Within PW91, CuFeSe2 (space group R-3m) (started as R-3m) is found to have a net magnetic moment of 0.64 μB per atom.